DFT results

Crystal; Symmetry; Functional; DOS near EF (about ±0.4 eV) [states/eV per atom]
Ti5Mo5Ge3Si3; Cm; HSE12s; 0.418